Calculated properties

ordered YPt₅Al₁.₅Ga₀.₅ (space group Amm2)
functional: SOGGA11
remark: doubtful: it includes the strain energy of another functional's geometry
ΔH_mix relative to YPt₅Al₂ (I4/mmm) and YPt₅Ga₂ (I4/mmm): 0.794 meV per atom